Computed values

r2SCAN+rVV10 gives the reaction La-O + HBr → La-Br + H-O of one molecule with one La-O bond in amorphous phase of La2Si2O7 (a single representative La–O bond, 2.52 Å, whose attacked La has 8 O nearest neighbours and whose leaving O has 1 Si and 3 La at angles of 96°, 113° and 125° to it, initial bare state) (remark: a learned potential made the glass) a Bader charge of the attacked La of 2.25 e and a Bader charge of the leaving O of -1.56 e.